Calculated properties

plumbous iodide, two-dimensional crystal, +0.5% biaxial strain in its plane | DFT-PBEsol | ionization energy: 6.35 eV
AsSbSeTe₂, two-dimensional crystal | DFT-PBEsol (remark: doubtful) | ionization energy: 5.43 eV
TiSn₃Se₈ (titanium tin selenide), two-dimensional crystal, +1.5% uniaxial strain in its plane, at right angles to a shortest lattice vector | DFT-HSE06 | ionization energy: 6.25 eV
CdSn₅O₆ (cadmium tin oxide), two-dimensional crystal, -1.6% biaxial strain in its plane | r2SCAN+rVV10 (remark: doubtful) | ionization energy: 5.03 eV
In3GaTe4, sheet, -1.5% uniaxial strain along a shortest lattice vector | DFT-PBEsol (remark: doubtful) | ionization energy: 5.41 eV
GeBiSbTe₄, two-dimensional crystal, +3.6% biaxial strain in its plane | DFT-HSE06 (remark: doubtful) | ionization energy: 5.72 eV
ordered SnS₀.₅Se₀.₅, two-dimensional crystal | DFT-r2SCAN (remark: doubtful: it relaxed to a cell whose proportions differ from the given one's by over 8%) | ionization energy: 4.85 eV
stannic sulfide, two-dimensional crystal, +1% biaxial strain in its plane | DFT-r2SCAN | ionization energy: 7.19 eV
chromium(III) oxide chloride, two-dimensional crystal | PBEsol+U | ionization energy: 6.87 eV
copper dichloride, two-dimensional crystal, +1.2% uniaxial strain in its plane, at right angles to a shortest lattice vector | HSE03 (remark: doubtful: this k-mesh is coarse for a metal) | ionization energy: 7.78 eV
diantimony trisulfide, two-dimensional crystal, -1.6% uniaxial strain along a shortest lattice vector | TPSS | ionization energy: 5.51 eV
ZrSSe, two-dimensional crystal | DFT (LDA) (remark: doubtful) | ionization energy: 6.60 eV
Ga4TeSeS2, sheet, +1.5% uniaxial strain along a shortest lattice vector | DFT (LDA) (remark: doubtful) | ionization energy: 5.91 eV
W3MoS7Se, sheet | DFT-HSE06 (remark: doubtful) | ionization energy: 5.97 eV
gallium sesquitelluride, two-dimensional crystal, on the lattice of Sb2Te3 | PBEsol+D3 | ionization energy: 5.00 eV
HfSn2S6, sheet | DFT-PBEsol | ionization energy: 6.57 eV
ScAlCl6, sheet, +0.75% biaxial strain in its plane | SCAN | ionization energy: 8.46 eV
C3NH5I, sheet, on the lattice of C3NH5Br | DFT-HSE06 | ionization energy: 7.10 eV
indium(II) selenide, two-dimensional crystal, +1.6% uniaxial strain along a shortest lattice vector, other dimensions held | PBE0@PBE | ionization energy: 6.69 eV
As2Se3, sheet, +2.4% biaxial strain in its plane | HSE06@PBE | ionization energy: 5.53 eV
tungsten(IV) sulfide, two-dimensional crystal | DFT-PBEsol | ionization energy: 5.74 eV
iron(III) oxychloride, two-dimensional crystal | HSEsol (remark: not the ground state; doubtful: this k-mesh is coarse for a metal) | ionization energy: 8.41 eV
GST-124, two-dimensional crystal, +2% uniaxial strain along a shortest lattice vector | DFT-PBEsol (remark: doubtful) | ionization energy: 5.09 eV
ordered ZrS₀.₅Se₁.₅, two-dimensional crystal | DFT-r2SCAN | ionization energy: 6.09 eV